{"formula": "ZrTi2O6", "sg": "I-42d", "xc": "r2SCAN", "static ε_r": 66.7}
{"formula": "PrSbTe", "sg": "P4/nmm", "xc": "r2SCAN+rVV10", "volumetric mass density [g/cm³]": 7.14, "ΔE vs. competing phases [meV/atom]": -111, "density of states at the Fermi level [per eV per atom]": 0.19}
{"formula": "Ti3AuO", "sg": "Pm-3m", "xc": "r2SCAN", "magnetic moment per atom [Bohr magnetons per atom]": 0.38}
{"formula": "ScWC2", "sg": "R-3m", "xc": "r2SCAN, for the best-conducting or the mean polarisation", "remark": "above a zero of ε1 at 1.00 eV that is too damped to count", "lowest plasmon energy for the most conductive or the average polarisation [eV]": 22.60}
{"formula": "BaAuAs", "sg": "P6_3/mmc", "xc": "r2SCAN+rVV10", "average volume per atom [A^3/atom]": 27.0}
{"formula": "ordered GeBr0.5Cl1.5", "sg": "P2_1/m", "xc": "optB86b-vdW", "magnetic moment per atom [Bohr magnetons per atom]": 0.00}
{"formula": "SrInON", "sg": "R3m", "xc": "r2SCAN", "volumetric mass density [g/cm³]": 6.50, "atomization energy per atom [eV per atom]": 4.28}
{"formula": "Nb3ReCo2", "sg": "Fmm2", "xc": "anisotropic Eliashberg theory in PBEsol", "anisotropic Eliashberg T_c [K]": 6.1}
{"formula": "KCo2P2", "sg": "I4/mmm", "xc": "r2SCAN+rVV10", "volumetric mass density [g/cm³]": 4.23, "ΔE vs. competing phases [meV/atom]": -74, "atomization energy per atom [eV per atom]": 4.18, "density of states at the Fermi level [per eV per atom]": 0.32}
{"formula": "Lu4RhI5", "sg": "C2/m", "xc": "r2SCAN+rVV10", "average volume per atom [A^3/atom]": 32.1}
{"formula": "NaBiTe2", "sg": "R-3m", "case": "temperature: 300, carriers: holes, doping: 19", "xc": "phonons at Γ and the response to a field (r2SCAN+rVV10)", "ε_s (AMSET input)": 42.0, "effective POP energy [meV]": 18}
{"formula": "Sr2ScTaO6", "sg": "I4/m", "xc": "r2SCAN, of the electrons alone, at long wavelengths", "refr. index": 2.073, "linear birefringence": 0.020}
{"formula": "V5CN4", "sg": "R3m", "xc": "r2SCAN", "E_form [eV per atom]": -1.14}
{"formula": "Y2C2BrF", "sg": "C2/m", "xc": "r2SCAN+rVV10", "volumetric mass density [g/cm³]": 4.73, "ΔE vs. competing phases [meV/atom]": 32, "atomization energy per atom [eV per atom]": 6.18, "density of states at the Fermi level [per eV per atom]": 0.22}
{"formula": "Fe3Ni2B4", "sg": "Immm", "xc": "a learned potential, quasi-harmonic to first order, on a structure that the potential relaxed and DFT didn't", "direction-averaged linear CTE at 300 K (MLIP) [×10⁻⁶ K⁻¹]": 8.9, "mean α_L (ML potential, 300–1000 K) [×10⁻⁶ K⁻¹]": 10.5, "Grüneisen parameter γ at 300 K (MLIP)": 1.48, "α_V K_T (300 K, ML potential) [MPa/K]": 5.31, "linear thermal expansion coefficient along the a axis at 300 K from a machine-learning potential [×10⁻⁶ K⁻¹]": 7.3, "MLIP-predicted axial thermal expansion coefficient α_b at 300 K [×10⁻⁶ K⁻¹]": 7.3}
{"formula": "PbZrS3", "sg": "Pnma", "xc": "PBEsol", "volumetric mass density [g/cm³]": 5.65}
{"formula": "PbIBr", "sg": "Pnma", "xc": "r2SCAN+rVV10", "volumetric mass density [g/cm³]": 7.00, "ΔE vs. competing phases [meV/atom]": 6, "atomization energy per atom [eV per atom]": 2.90}
{"formula": "lithium selenoindate", "sg": "Pna2_1", "xc": "r2SCAN", "remark": "without LO-TO splitting", "highest Γ-point phonon frequency [cm^-1]": 345}
{"formula": "LaZn2Al2", "sg": "I4/mmm", "xc": "phonons alone in r2SCAN, at 300 K", "electron λ_mfp (300 K, r2SCAN) [nm]": 13.5}
{"formula": "PbTiS3", "sg": "Pnma", "xc": "HSE06", "calculated minimum vertical gap between the valence and conduction bands [eV]": 1.25, "calculated band gap in the presence of spin-orbit coupling [eV]": 1.23}
{"formula": "TaNbSe2Cl2", "sg": "P3m1", "xc": "r2SCAN+D4", "volumetric mass density [g/cm³]": 6.59}
{"formula": "Zr2N2Se", "sg": "P-3m1", "xc": "r2SCAN", "magnetic moment per atom [Bohr magnetons per atom]": 0.00}
{"formula": "KI", "sg": "Cmcm", "lab value": "KI (B1 (NaCl-type), Fm-3m): band gap 6.2 eV", "xc": "r2SCAN+rVV10", "calculated bandgap energy [eV]": 4.22}
{"formula": "ThTe2Se", "sg": "Cmcm", "xc": "r2SCAN+rVV10", "magnetic moment per atom [Bohr magnetons per atom]": 0.00}
{"formula": "Cs2VOF5", "sg": "I4mm", "case": "gap: HSE06, wavelength: 247, thickness: 500", "xc": "an independent-particle absorption spectrum (r2SCAN, shifted to HSE06's gap)", "calculated offset of the absorption edge above E_g [eV]": 0.93, "polarization anisotropy of the absorption onset [eV]": 0.03, "abs. coeff. (247 nm) [per μm]": 0.16, "maximum theoretical power conversion efficiency (PCE) of a solar absorber layer 500 nm thick [%]": 0.0, "Abbe no.": 38.4}
{"formula": "dilithium imide", "sg": "Pnma", "xc": "r2SCAN", "pure quadrupole resonance frequency of ⁷Li [MHz]": 0.197, "lithium-7 quadrupolar coupling [MHz]": 0.394}
{"formula": "RbCaRhH6", "sg": "R3m", "case": "start: r²SCAN", "xc": "G₀W₀@r2SCAN", "smallest direct quasiparticle gap from G0W0 on top of r2SCAN [eV]": 5.39, "E_g,dir − E_g (G0W0 on r2SCAN) [eV]": 0.00}
{"formula": "Cu3TeI", "sg": "P-3m1", "xc": "r2SCAN+rVV10", "E_form [eV per atom]": -0.09}
{"formula": "B2 RhAl", "sg": "Pm-3m", "xc": "r2SCAN", "electrical resistivity of a square nanowire 8 nm wide at 300 K (r2SCAN) [μΩ cm]": 35.8, "electron thermal conductivity k_e at T = 300 K [W/(m K)]": 173}
{"formula": "CsMg4Bi3", "sg": "P4/mmm", "xc": "PBE", "average volume per atom [A^3/atom]": 34.7}
{"formula": "Ti3PdN", "sg": "I4/mcm", "xc": "r2SCAN+rVV10", "average volume per atom [A^3/atom]": 13.6}
{"formula": "YGaCCl2", "sg": "R3m", "xc": "rev-vdW-DF2", "volumetric mass density [g/cm³]": 4.07}